Calculated properties

Ti4CrMoPt2 (P4/mmm) | PET-OMat-S (machine-learned potential) | enthalpy of formation: -0.57 eV per atom
Ba2Ca2SbBiS (I4mm) | MACE-MPA-0+D3(BJ) (machine-learned potential) | enthalpy of formation: -1.40 eV per atom